First-principles data

When a H_i center in N6Ta3Y (P21/m) is calculated with r²SCAN, against HSE06's band edges, the H⁺ interstitial formation energy at the valence band edge is -0.46 eV.

When the (110) facet of Fe8Ni (C2/m) is calculated with r2SCAN meta-GGA, the surface formation energy is 2.66 J/m^2.

When the (110) facet of beta-silver orthovanadate is calculated with RPBE, the Ead of H using RPBE is -0.12 eV.

When Br3InLa3 (Pm-3m) is calculated with r²SCAN+rVV10, the total magnetic moment per atom is 0.00 μB per atom.

We ran the study of adsorption in HSE06 (starting from r²SCAN's structures) on the (001) facet of Ba2GaInO5 (Imma) and found that its HSE06-calculated fluorine adsorption energy ΔE_F is 0.057 eV.

We ran r2SCAN meta-GGA on the (201) facet of AlLa2Ni9 (Cmmm) and found that its surface formation energy is 1.83 J/m^2.

We ran r2SCAN meta-GGA on Mg4Se5Zn (R3m) and found that its density ρ is 3.63 g/cm^3, its energy relative to competing phases is 13 meV/atom and its E_coh per atom is 3.43 eV atom⁻¹.

When AgGaMgSe3 (I-42d) is calculated with HSE06 hybrid DFT, the theoretical electronic band gap is 2.01 eV.